3C polytype of SiC (F-43m) with indium substituting for 3.12% of the carbon at a dopant density of 1.5×10²¹ cm⁻³, without spin-orbit coupling, periodic arrangement of neutral dopant atoms, undoped bulk r2SCAN cell dimensions / TASK on r²SCAN geometries (remark: not checked against measurements) / calculated mean energy of the second-lowest minority-spin impurity band in the gap (above the valence band edge): 2.05 eV / calculated bottom of the second-lowest minority-spin impurity band in the gap (above the valence band edge): 1.92 eV / calculated top of the second-lowest minority-spin impurity band in the gap (above the valence band edge): 2.29 eV / filling of the second-lowest minority-spin impurity band in the gap: 51 % / share on In of the second-lowest minority-spin impurity band in the gap: 32 % / share on In's neighbors of the second-lowest minority-spin impurity band in the gap: 25 %
4H-SiC (P63mc) doped with indium to 3.0×10²¹ cm⁻³ (6.25% of the carbon sites), neutral dopants periodically arranged on hexagonal sites (4 Si neighbors, symmetry 3m), undoped lattice constants from r2SCAN, SOC omitted / TASK on r²SCAN geometries (remark: not checked against measurements; another form is close in energy, and other methods may prefer it) / calculated mean energy of the second-lowest minority-spin impurity band in the gap (above the valence band edge): 1.84 eV / calculated bottom of the second-lowest minority-spin impurity band in the gap (above the valence band edge): 1.40 eV / calculated top of the second-lowest minority-spin impurity band in the gap (above the valence band edge): 2.17 eV / filling of the second-lowest minority-spin impurity band in the gap: 100 % / share on In of the second-lowest minority-spin impurity band in the gap: 32 % / share on In's neighbors of the second-lowest minority-spin impurity band in the gap: 25 %